compound  symmetry  case  functional  remark  result
TaRuIrRh  Pmmm, #47  same cell size and shape as TaRuIrCo  DFT-PBEsol  -  D(E) averaged from about 0.2 eV below to about 0.2 eV above E_F 0.676 states/eV per atom; average Fermi velocity 5.228 10⁵ m/s; free-carrier plasma energy averaged over all directions 6.473 eV; ⟨ρλ⟩ (orientational average) 7.176 10⁻¹⁶ Ω m²
VO2  Fm-3m  on the lattice of CrO2  rSCAN  -  D(E) averaged from about 0.2 eV below to about 0.2 eV above E_F 0.604 states/eV per atom; average Fermi velocity 1.530 10⁵ m/s; spin polarization P close to the Fermi level 100 %; maximum site-projected spin moment 1.139 μ_B
HfTaN  Pmn21, #31  -  rev-vdW-DF2  -  D(E) averaged from about 0.2 eV below to about 0.2 eV above E_F 0.264 states/eV per atom
MnGa  P213, #198  external pressure of 5 GPa  SOGGA  -  D(E) averaged from about 0.2 eV below to about 0.2 eV above E_F 0.845 states/eV per atom; spin polarization P close to the Fermi level -18.47 %; maximum site-projected spin moment 1.889 μ_B
Cd4SnS4Te  R3m  -  AM05  -  D(E) averaged from about 0.2 eV below to about 0.2 eV above E_F 0.140 states/eV per atom
SbTe5  P2/m  +3% biaxial strain in the (001) plane  hybrid DFT (HSE06)  doubtful: the k-mesh, or the interpolation on it, may be too coarse  D(E) averaged from about 0.2 eV below to about 0.2 eV above E_F 0.347 states/eV per atom
nickel monosilicide  P63/mmc, #194  -  BEEF-vdW  -  D(E) averaged from about 0.2 eV below to about 0.2 eV above E_F 0.453 states/eV per atom; average Fermi velocity 6.970 10⁵ m/s
YZr2N3  P-3m1, #164  -  WC  -  D(E) averaged from about 0.2 eV below to about 0.2 eV above E_F 0.273 states/eV per atom